CsKSiH6 (F-43m), neutral H interstitial, 72-atom cell, from the pure elements
functional: PBEsol
energy of formation: 1.1 eV